{"formula": "Bi4PO4Cl", "sg": "C2/m", "case": "-1% biaxial strain in the (001) plane", "xc": "HSE06@PBE", "calculated band gap [eV]": 0.9}
{"formula": "CaSrO2", "sg": "#187", "case": "ε_[1-100] = +2%, uniaxial", "xc": "GW (G0W0@PBE)", "calculated band gap [eV]": 4.7}
{"formula": "ZnSiN2", "sg": "#160", "xc": "PBEsol0", "calculated band gap [eV]": 2.7}
{"formula": "Zn5Cd2MgTe8", "sg": "#156", "xc": "HSEsol", "calculated band gap [eV]": 1.6}
{"formula": "WSTe", "sg": "P3m1", "case": "on the lattice of HfSTe", "xc": "LDA (VWN)", "calculated band gap [eV]": 0.0}
{"formula": "AlNi3C", "sg": "#221", "xc": "r2SCAN meta-GGA", "calculated band gap [eV]": 0.0}
{"formula": "AlCd", "sg": "#166", "xc": "GGA-PBEsol", "calculated band gap [eV]": 0.0}
{"formula": "ZrO2", "sg": "P42/nmc", "case": "+1.5% uniaxial strain along [001]", "experiment": "unstrained ZrO2 (tetragonal, P42/nmc): band gap = 5.8 eV", "xc": "GGA-PBEsol", "calculated band gap [eV]": 4.0}
{"formula": "AgSn2", "sg": "P6/mmm", "xc": "WC", "calculated band gap [eV]": 0.0}
{"formula": "rhombohedral LaAlO3", "sg": "R-3c", "experiment": "band gap = 5.6 eV (perovskite)", "xc": "GW (G0W0@PBE)", "calculated band gap [eV]": 5.9}
{"formula": "ZrHfO4", "sg": "#115", "case": "ε_[110] = +1.6%, uniaxial", "xc": "GGA-PBE", "calculated band gap [eV]": 4.2}
{"formula": "InScO3", "sg": "R3c", "case": "on the lattice of GaScO3", "xc": "GGA-PBE", "calculated band gap [eV]": 3.5}
{"formula": "CoO", "sg": "#119", "xc": "GGA-PBEsol", "calculated band gap [eV]": 0.0}
{"formula": "Ti3Ru5", "sg": "Im-3m", "xc": "GGA-PBEsol", "calculated band gap [eV]": 0.0}
{"formula": "Ga2S2Te", "sg": "I41md", "case": "+3.6% biaxial strain in the (001) plane", "xc": "DFT-LDA", "calculated band gap [eV]": 1.9}
{"formula": "In2O3", "sg": "Pbcn", "experiment": "In2O3 (cubic, Ia-3): band gap = 2.6 eV (indirect, forbidden)", "xc": "DFT-LDA", "calculated band gap [eV]": 0.8}